crystal & space group & case & functional & remark & highest zone-center phonon frequency [cm⁻¹] \\
\hline
PbSnHgS$_{3}$ & I4mm & - & PET-OMAD-S (machine-learned potential) & without LO-TO splitting & 256 \\
HfTaC$_{2}$ & P4/mmm & - & GGA-PBEsol & without LO-TO splitting & 638 \\
NaCuPdH$_{4}$ & I$\bar{4}$m2 & - & PET-OMAD-S (machine-learned potential) & without LO-TO splitting & 1771 \\
La2PbSnO6 & P4/mmm & - & MACE-MPA-0 (machine-learned potential) & without LO-TO splitting & 624 \\
GeSi2C2Sn & P3m1 & - & SevenNet-l3i5 (machine-learned potential) & without LO-TO splitting & 815 \\
ordered Mg$_{0.5}$Zn$_{0.5}$O & Pmn2$_{1}$ & [010] axis strained by -3%, remaining dimensions unchanged & MACE-MPA-0 (machine-learned potential) & without LO-TO splitting & 543 \\
NaCa$_{2}$V$_{3}$O$_{10}$ & P4/mmm & - & MACE-MPA-0 (machine-learned potential) & without LO-TO splitting & 999 \\
Li$_{3}$LaBi$_{2}$ & P$\bar{3}$m1 & under biaxial strain of -1% in the (0001) plane & PET-OMat-S (machine-learned potential) & without LO-TO splitting & 350 \\
SrCl$_{2}$ & Pnnm & lattice parameters set to CaCl$_{2}$ values & r²SCAN & without LO-TO splitting & 266 \\
ordered In$_{0.125}$Ga$_{0.625}$Al$_{0.25}$S & P3m1 & - & PET-OMAD-S+D3(BJ) (machine-learned potential) & without LO-TO splitting & 451 \\
ordered Cd$_{0.5}$Zn$_{0.5}$Se$_{0.5}$Te$_{0.5}$ & P3m1 & - & RPBE & without LO-TO splitting & 164 \\
Bi3InS3Se3 & R3m & - & PET-MAD-S 1.6+D3(BJ) (machine-learned potential) & without LO-TO splitting & 263 \\